Calculated properties

rVV10 run on SnCdO2 [P4mm] (remark: doubtful) finished: c = 4.401 Å